Computed values

1. tetragonal Al4Cu3Mn (P4/mmm, no. 123): HSE N(E) within ~0.2 eV of EF 0.202 states/eV per atom, spin polarization near EF -7.06 %, largest atomic spin magnetic moment 3.458 μB
2. monoclinic Mo2Se7Ta2Te (Pm, no. 6), neutral molybdenum-on-tantalum antisite (next to 4 Se and 2 Te), 24-atom supercell: HSE12s N(E) within ~0.4 eV of EF 0.382 states/eV per atom
3. rhombohedral Pd4ScSn2Y(11-20) surface (R-3m, no. 166), 6.9 Å slab: GGA-PBEsol surface energy σ 1.22 J/m2
4. trigonal Bi2PdSn6 (P31m, no. 157), neutral native bismuth interstitial, 27-atom supercell: r²SCAN N(E) within ~0.4 eV of EF 0.455 states/eV per atom
5. D022 vanadium trialuminide (I4/mmm, no. 139), magnesium atom occupying an aluminum lattice site (site 1 of 2), substituted fraction x = 1/27: HSE N(E) within ~0.4 eV of EF 0.253 states/eV per atom
6. tetragonal CaGa5Pt (P4/mmm, no. 123), aluminum atom occupying a gallium lattice site (12-fold site), substituted fraction x = 1/20: PET-OMAD-S (machine-learned potential) substitution energy E_sub 0.16 eV
7. CoNi2Cu2 (P-3m1): r2SCAN+rVV10 net magnetization 0.63 Bohr magnetons per atom
8. tetragonal B2V3 (P4/mbm, no. 127), indium atom occupying a vanadium lattice site (6-fold site), substituted fraction x = 1/18: r2SCAN+SOC substitution energy E_sub 5.06 eV
9. tetragonal Ag2Pd5Zr (I4/mmm, no. 139): r²SCAN N(E) within ~0.2 eV of EF 0.331 states/eV per atom
10. triclinic Al3As6In5Sb2 (P1, no. 1): GGA-PBEsol calculated HOMO-LUMO energy gap ΔEHL 0.187 eV, calculated maximum gap around the Fermi energy 0.225 eV
11. tetragonal Al5Co2Hf(100) surface (I4/mmm, no. 139), 7.9 Å slab: GGA-PBEsol surface energy σ 2.21 J/m2
12. tetragonal Ga2InZr2 (P4/mbm, no. 127), silicon atom occupying a gallium lattice site, 12.5% Si doping: r2SCAN+SOC N(E) within ~0.4 eV of EF 0.518 states/eV per atom
13. cubic BeHg3Te4 (P-43m, no. 215), neutral beryllium vacancy, pure-element reservoirs, 32-atom supercell: MS1 (remark: doubtful: it includes the strain energy of another functional's geometry) E_f 1.39 eV
14. BaSr2Cu (R3m), Na substituting for Sr (site 1 of 2), 1 in 14: HSE N(E) within ~0.4 eV of EF 0.863 states/eV per atom
15. monoclinic CdMg6O8Zn (C2/m, no. 12), nitrogen atom occupying an oxygen lattice site (site 3 of 4), 6.25% N doping: DSH (remark: doubtful) calculated maximum gap around the Fermi energy 2.873 eV
16. hexagonal LaMgPd (P-62m, no. 189), neutral lanthanum-on-magnesium antisite, pure-element reservoirs, 27-atom supercell: HSE (remark: doubtful: it includes the strain energy of another functional's geometry) E_f 0.74 eV